PBE+U run on LaMnTeO6 (space group Cc) finished: mean atomic volume = 13.9 A^3/atom
PBE run on Sn₃GeSi₂N₈ (space group C2, monoclinic) (remark: doubtful) finished: E_f = -0.13 eV atom⁻¹
PET-OMat-S (machine-learned potential) run on CuPt-ordered GaInAs₂ finished: E_f = -0.26 eV atom⁻¹
r2SCAN run on Ga₂AlInO₆ (space group Cm, monoclinic), +3.6% uniaxial strain along [100] finished: mean atomic volume = 10.8 A^3/atom
r2SCAN run on MnFe₂ (space group I4/mmm, tetragonal) (remark: doubtful: it includes the strain energy of another functional's geometry) finished: E_f = 0.48 eV atom⁻¹
PBE run on SiSn (space group R3m, rhombohedral), -1.5% biaxial strain in the (0001) plane finished: electronic density of states near the Fermi level (within about 0.2 eV) = 0.121 states/eV per atom, mean biaxial stress (tension positive) = -1.721 GPa
rVV10 run on Ga3AlN4 (space group R-3m), +1.5% biaxial strain in the (0001) plane finished: effective mass of electrons = 0.24 m_e
PBE run on ZnCdSe₂ (space group P3m1, trigonal) finished: effective mass of electrons = 0.07 m_e
PBE run on Cs₂ClBr (space group C2/m, monoclinic), +0.8% biaxial strain in the (001) plane finished: effective mass of electrons = 0.41 m_e
SevenNet-l3i5 (machine-learned potential) run on ZrTi3Si4 (space group Pmc21), Pmc21 order with 30% unlike pairs finished: E_f = -0.80 eV atom⁻¹
PBEsol run on ZrSi₃O₈ (space group Fmm2, orthorhombic), +3% biaxial strain in the (100) plane finished: mean atomic volume = 21.2 A^3/atom
EAM (force field) run on Au₇Fe (space group I4/mmm, tetragonal) finished: incompressibility = 178 GPa